- monoclinic Co8Ga3GeZn4 (C2/m): r2SCAN compression modulus 149 GPa
- monoclinic As3Ge2Mg2P (C2): r2SCAN+rVV10 compression modulus 64 GPa
- tetragonal As8In7S32Ti (I-4): r2SCAN+rVV10 compression modulus 23 GPa
- cubic Al4Cu3 (Ia-3d): r2SCAN compression modulus 122 GPa
- trigonal C2Y3 (P-3m1): r2SCAN+rVV10 compression modulus 58 GPa
- SmSnF7 (P21/c): r2SCAN compression modulus 49 GPa
- Mn3Si2Se6 (P-31c): r2SCAN+rVV10 compression modulus 50 GPa
- inverse perovskite Ba3OPb (Pm-3m): r2SCAN+rVV10 compression modulus 41 GPa
- orthorhombic HfTe5 (Cmcm): r2SCAN+D4 compression modulus 23 GPa
- TmPt7 (Fm-3m): r2SCAN compression modulus 230 GPa
- Ta2W3Mo4 (P-3m1): r2SCAN compression modulus 275 GPa
- rhombohedral GdO2Sc (R-3m): r2SCAN compression modulus 150 GPa